Calculated properties

Within G0W0@r2SCAN, with the vacuum from r2SCAN, a Tm8C3S6(2-1-12) slab [P-31m] (against: TiO2) (remark: 4f levels left out) is found to have an IP (G0W0) of 4.69 eV and an E_vac − E_CBM (G_0W_0) of 3.80 eV.
Within band alignment in G0W0 (on r2SCAN's bands), the (010) surface of NaPtAsS2 [Pca21] (against: InP) is found to have an IP (G0W0) of 6.87 eV, an E_vac − E_CBM (G_0W_0) of 4.49 eV, a G0W0 conduction band offset relative to InP for the most stable surface of 0.05 eV, a G0W0 hole injection barrier from InP at the lowest-energy surface of 0.88 eV and a G0W0 barrier min(Φ_e, Φ_h) for injection from InP of 0.05 eV.
a GaBiF8(001) slab [C2/m] was studied in band alignment in G0W0 (on r2SCAN's bands), where its IP (G0W0) equals 13.21 eV and its depth of the G0W0 conduction band minimum below the vacuum level at the most stable surface equals 6.31 eV.
Within band alignment in G0W0 (on r2SCAN's bands), a Sc2BiSbO8(21-1) slab [P2/c] (remark: about 2.1 eV less on a face of like energy) is found to have an IP (G0W0) of 8.92 eV and a depth of the G0W0 conduction band minimum below the vacuum level at the most stable surface of 5.46 eV.